Simulation summary

Compound & Symmetry & Case & Method & Remark & Result \\
\hline
BaBiO$_{6}$ScSr & R3 & - & LDA & doubtful: it includes the strain energy of another functional's geometry & formation energy -2.79 eV per atom \\
SSc$_{2}$ & P4/nmm & (100)-oriented surface, slab thickness = 10.8 Å & r2SCAN & - & work function 3.04 eV \\
Al$_{2}$Co$_{2}$IrMn$_{2}$Rh & P-4m2 & Ru substituting for Ir (Ru$_\text{Ir}$), on 1 of 4 sublattice sites & PBEsol & - & density of states within about 0.4 eV of the Fermi level 0.650 states/eV per atom; spin polarisation near the Fermi level 75.78 %; net spin moment of the cell 31.2 μB; largest spin moment on one atom 2.917 μB \\
AuPt$_{8}$ & I4/mmm & neutral Au-on-Pt antisite (Au$_\text{Pt}$) (next to 1 Au and 11 Pt), 27-atom simulation cell & r2SCAN & - & density of states within about 0.4 eV of the Fermi level 1.364 states/eV per atom \\
Ge$_{2}$SiSnTe$_{8}$ & P-4 & - & MACE-MPA-0+D3(BJ) (machine-learned potential) & - & volume 32.7 Å³ per atom \\
HfMoNiTi & P4mm & neutral Hf vacancy (V$_\text{Hf}$), 32-atom simulation cell & r2SCAN & - & density of states within about 0.4 eV of the Fermi level 0.878 states/eV per atom \\
ZrIn3 & I4/mmm & - & HSE06 & - & density of states within about 0.4 eV of the Fermi level 0.303 states/eV per atom \\
AlGaP$_{2}$ & P2$_{1}$/m & (001)-oriented surface, slab thickness = 6.4 Å & HSE06 & - & mean distance to the nearest neighbour 2.289 Å; distance between the film's outermost nuclei 7.699 Å; shortest distance between two atoms 2.287 Å \\
F$_{6}$GaRu & R-3 & neutral F vacancy (V$_\text{F}$), 32-atom simulation cell & HLE17 & - & net spin moment of the cell 5 μB; largest spin moment on one atom 1.873 μB \\
MgN$_{4}$Nb$_{2}$Sc & P2/m & C substituting for N (C$_\text{N}$) (next to 2 Mg, 3 Nb and 1 Sc), on 1 of 16 sublattice sites & HSE06 & doubtful: the cells may differ in a second way, such as a distortion that only some of them made, so their differences needn't come from the stated change & density of states within about 0.4 eV of the Fermi level 0.100 states/eV per atom \\
La2Ir2Pt2P3 & I-4m2 & (100) surface, 8.2 Å film & SOGGA & - & work function 3.97 eV \\
LiCoC4O4 & P-43m & B substituting for C, x_B = 12.5% & r2SCAN & - & net spin moment of the cell 1 μB; largest spin moment on one atom 0.502 μB \\
B3N2As & R32 & - & rVV10 & - & formation energy -0.51 eV per atom \\
CoCu$_{6}$Ni$_{3}$ & C2 & - & EAM (force field) & - & transverse speed of sound in a polycrystal 2.706 km/s; elastic Debye temperature 398.3 K \\
Al$_{3}$GaIn$_{4}$Sb$_{8}$ & Fmm2 & neutral Al-on-In antisite (Al$_\text{In}$), 32-atom cell, chemical potentials of the pure elements & r2SCAN & - & formation energy -0.02 eV \\
CuSiY & P6$_{3}$/mmc & (11-20)-oriented surface, slab thickness = 4.1 Å & LDA & - & electron affinity 3.94 eV \\